Simulation summary

We ran transition-state theory with Eckart tunneling on PBE0-D3(BJ)//ωB97X-D3(BJ) on TaBr5 + (CH3)3CNH2 → Ta((CH3)3CNH)Br4 + HBr (protonolysis, gas phase) (remark: the same calculation in ωB97M-V missed its lab check on rates) and found that its log₁₀ of the rate coefficient in cm³ molecule⁻¹ s⁻¹ at 100 °C in the high-pressure limit is -19.8, its log₁₀ of the rate coefficient in cm³ molecule⁻¹ s⁻¹ at 200 °C in the high-pressure limit is -18.9, its log₁₀ of the rate coefficient in cm³ molecule⁻¹ s⁻¹ at 300 °C in the high-pressure limit is -18.3 and its log₁₀ of the rate coefficient in cm³ molecule⁻¹ s⁻¹ at 400 °C in the high-pressure limit is -17.8. When a Ga atom (bonded to 4 O at 1.80 to 1.89 Å) (the 2nd highest in coupling of 3 such) in non-crystalline Ga-Zn oxide of metal composition Ga:Zn = 5:1 (defect-free, quenched sample 7) is calculated with HSE06 on r²SCAN geometries (remark: such values missed their lab check; a learned potential made the glass), the ⁷¹Ga quadrupolar coupling constant C_Q is 22.1 MHz. We ran rev-vdW-DF2 on Pd_Si defect 0.5 Å beneath the Si/Ti-terminated (131) surface of C54 TiSi2 (axes a < b < c) and found that its height of the palladium atom over the uppermost atoms of the pristine surface is -0.05 angstrom, its Pd displacement from the ideal lattice site is 0.51 angstrom, its d_min(Pd–Si) is 2.42 angstrom, its d_min(Pd–Ti) is 2.65 angstrom, its QTAIM charge of Pd is -0.71 e and its Δr_max (host atoms) is 0.21 angstrom. We ran r²SCAN+rVV10 on wurtzite Zn0.67Mg0.33O with S on 8.33% of the anion sites (stress-free, one quasi-random Zn32Mg16O44S4 cell) and found that its average Born effective charge of O perpendicular to the c axis is -2.02 e and its mean Born dynamical charge of O along [0001] or [001] (c axis) is -2.08 e. We ran DFT-LDA on a 2-QL Al2Te3 film (α-In2Se3 prototype) with AcBbA–BcCaB stacking and a tetrahedral–tetrahedral interface (sites lettered from the bottom, anions in capitals) (remark: not checked against measurements) and found that its calculated band-gap energy is 0.7 eV. When an O atom (neighbours Ga at 1.81 Å (which has 4 O), Ga at 1.92 Å (4 O), Zn at 2.05 Å (3 O); 2.45 Å from the defect) at interstitial H (charge -1; as H on metal; nearest metals Zn at 1.6 Å, Ga at 1.9 Å, Ga at 2.9 Å, Ga at 2.9 Å and Ga at 3.0 Å) in non-crystalline Ga-Zn oxide of metal composition Ga:Zn = 2:1 is calculated with r2SCAN meta-GGA (remark: such values missed their lab check; a learned potential made the glass; usually not the lowest form at this charge), the electric quadrupole coupling constant C_Q of the O-17 nucleus is -4.04 MHz and the electric field gradient asymmetry parameter is 0.82. We ran rev-vdW-DF2 on SiH3N(C(CH3)(NCH(CH3)2))(CH(CH3)2) adsorbed on Ni/Si-terminated NiSi(010) (axes b < a < c) (remark: this method missed its lab check; a lower, chelated state may have been missed) and found that its Ead (negative = bound) is -2.29 eV and its ΔE_form (ref. CH4(g), NH3(g), SiH4(g), H2(g)) is 4.18 eV. When a surface W atom (bonded to 10 W, and to Br of the adsorbate; level with the adsorbate-free surface's top heavy atom; one of 4 alike) beside reacted TiBr4 (split into Br2Ti (on W) and 2 × Br (on W)) on adsorbate-free W (110) facet (coverage 0.88 per nm²) is calculated with RPBE ΔSCF on r²SCAN+rVV10 geometries (remark: its lab check passed, but had no case like this; other products may be lower), the W 4f7/2 BE (vs. EF, one-point calibration to experiment) is 31.20 eV and the ΔEB(W 4f7/2) relative to the substrate line is -0.19 eV. We ran G0W0 from r²SCAN + r²SCAN relaxation energies on Pb at the Ga position (Pb_Ga) in ordered Ga0.125Al0.875N (Cm) (an ordered alloy) (remark: spin-orbit coupling matters here, and is left out; the host's gap may be too narrow; not converged with the cell's size; not checked against measurements) and found that its donor level (0/+1) above Ev is 3.70 eV and its acceptor level (−1/0) above Ev is 3.94 eV. We ran PW6B95-D3(BJ)//ωB97X-D3(BJ) on the reaction of TiBr4 with PH3 to form Ti(PH2)Br3 and HBr in the gas phase (remark: the same calculation in ωB97M-V missed its lab check on transition metals' reaction enthalpies) and found that its H(products) − H(reactants) at 298 K is 117.7 kJ/mol. We ran RPBE on Ag_3 cluster on clean Si-Co-Si-trilayer-terminated CoSi2(111) (unreacted with the surface) (remark: the same calculation in r2SCAN+rVV10 missed its lab check) and found that its energy change on going from the flat-lying to the heaped or upright form is 0.59 eV. When Cu on Ti's site in anatase TiO2 (I41/amd) (net spin 3 μB at charge 0 and 2 μB at charge -1) is calculated with r2SCAN meta-GGA (remark: the same atoms are lower as another defect; the host itself traps this carrier about as well; this method missed its lab check), the acceptor level (−1/0) above Ev is 0.17 eV and the acceptor level (−1/0) below Ec is 2.36 eV. We ran r2SCAN meta-GGA on the Cu–Mg complex (Cu_i–Mg_Hf) in monoclinic HfO2 (P21/c) (charge +1, atom: Cu with 4 O at 1.82 to 1.85 Å, 1 Mg at 2.51 Å and 1 Hf at 2.64 Å, part of the defect) and found that its ground-state q_Bader(Cu) is 1.15 e. When perovskite SrHfO3 with 1 Zn for Hf and 2 La for Sr in 8 formula units (lowest arrangement found, stress-free, space group P1, pseudocubic axes a ≤ b ≤ c) is calculated with DFT-LDA (remark: the same calculation in r2SCAN+rVV10 missed its lab check), the frequency of the a-polarised soft phonon is 132 cm-1, the polar soft-mode frequency ωSM along b is 243 cm-1, the c-axis soft-mode frequency is 243 cm-1, the soft-mode dielectric strength normalised to the sum over all polar phonons (E ∥ a) is 0.15, the proportion of the ionic dielectric response along b arising from the soft phonon is 0.09 and the ratio of the soft-mode dielectric strength to the ionic permittivity along c is 0.10. When intergranular diffusion of Co along the Σ5 (310)[001] symmetrical tilt boundary in fcc Cu is calculated with r2SCAN meta-GGA (remark: this method missed its lab check), the segregation energy from the energetically most favorable site in bulk copper (negative if exothermic) is -0.10 eV. When substitutional nitrogen (N_O) near the interface in an amorphous HfO2-on-InGa3Zn2O8 stack, both layers amorphous (2.3 Å into the amorphous InGa3Zn2O8 from interface 1, at a site bonded to 2 Ga + 1 In) is calculated with HISS (remark: one site in one model; the glass itself may hold the carrier; includes a wider rearrangement of the stack; not converged with the cell's size; its depth differs with its charge; the same calculation in HSE06 missed its lab check), the trap energy ET − EV for the +4/+1 transition, with respect to the a-InGa3Zn2O8 valence band is 2.85 eV. We ran r²SCAN+rVV10 on the reaction 1/2 F2(g) → F(surface) on initially bare Ru(10-10), after adsorbing 13.1 F per nm² (0.92 nm² cell) (remark: this method missed its lab check; r2SCAN+rVV10's magnetism here may be an artefact) and found that its average reaction energy from zero to this coverage is -3.25 eV and its interval-averaged reaction energy (coverage from 8.7/nm² to the current coverage) is -2.97 eV. When the etch step (*Ge)GeF3 + HF(g) → *GeH + GeF4(g) (HF breaking the last Ge-Ge back bond; once the site has reacted with 2 F2) on fluorine-terminated germanium (110) with one Ge-F bond per top-layer atom (1.36 nm² cell) is calculated with r²SCAN+rVV10 (remark: its k-points omit Γ, so the gap may be too wide), the energy of the highest occupied state of the initial slab, referenced to vacuum is -7.70 eV and the lowest unoccupied level of the slab relative to the vacuum level before reaction is -5.70 eV. We ran rev-vdW-DF2//r²SCAN+rVV10 on a neutral Be atom on Ga's site in clean GaAs(110) (1.35 nm² cell) (remark: r2SCAN+rVV10 missed its lab check) and found that its surface segregation energy referenced to layer 6, negative if favored is 0.43 eV, its segregation energy from the 6th to the 2nd atomic layer, negative if favorable is 0.17 eV, its segregation energy from the sixth atomic layer to the third atomic layer, negative if favourable is 0.03 eV and its E_seg(6→4), negative = favourable is 0.00 eV. When Te on O's site in α-Al2O3 (R-3c) (net spin 0 μB at charge +4 and 1 μB at charge +3) is calculated with HISS (remark: it has rearranged away from the named sites; one charge is never the lowest (negative U); an unsure charge correction; this method missed its lab check), the transition level (+3/+4) above Ev is 4.08 eV and the transition level (+3/+4) below Ec is 5.37 eV. When interstitial Ir (Ir_i) in 4H-SiC (4H polytype, charge +2, spin 1/2, about Cs symmetry, nucleus: Si with 4 C at 1.86 to 1.88 Å, 4.03 Å from the atom with the most spin) is calculated with HSE06 hybrid DFT (remark: this charge is never the stable one; sensitive to the k-mesh), the spin density integrated over the atom's Voronoi cell is 0.038 electrons, the s-orbital spin population in the atom's PAW sphere is 0.008 electrons, the l = 1 component of the spin population in the atom's PAW sphere is 0.022 electrons and the Nd↑ − Nd↓ in the atom's PAW sphere is 0.002 electrons. When an intact Al-O bond near the Al2O3/4H-SiC interface on the (0001) face (1.3 Å into the amorphous Al2O3 from interface 1, the Si face, (0001), of 4H-SiC against Al2O3, total charge 0, reaction: among the atoms of Al-O + HF, a step that breaks O-H and forms O-H) is calculated with HISS (remark: one path at one site in one model; not checked against measurements), the energy of the final state relative to the initial state is 0.39 eV. We ran TASK on V_O + H near the interface of a-Al2O3 on a-SiO2 (5.2 Å into the amorphous Al2O3 from interface 1) (remark: one site in one model; shallow levels aren't counted; the passivant doesn't stay bonded at the defect; includes a wider rearrangement of the stack; its depth differs with its charge) and found that its most stable defect charge state with the Fermi energy at the amorphous Al2O3 valence-band edge is 3 e and its stable defect charge for the Fermi level at the bottom of the conduction band of amorphous Al2O3 is -1 e. We ran CCSD(T)//ωB97X-D3(BJ) on the gas-phase dissociative ionization e⁻ + MoCpH(CO) → MoCp(CO) + H⁺ + 2 e⁻ (remark: not checked against measurements; some of this molecule's thresholds have a large triples correction; a ground state's spin is unsure) and found that its minimum energy thermochemically required for the reaction at 0 K is 16.38 eV.